Simulation summary

ZrTiPt₂Se₄Te₄, 2D sheet | DFT (LDA) (remark: doubtful: it includes the strain energy of another functional's geometry) | energy of mixing from TiPtSe2Te2 and ZrPtSe2Te2 as such sheets: 3.397 meV/atom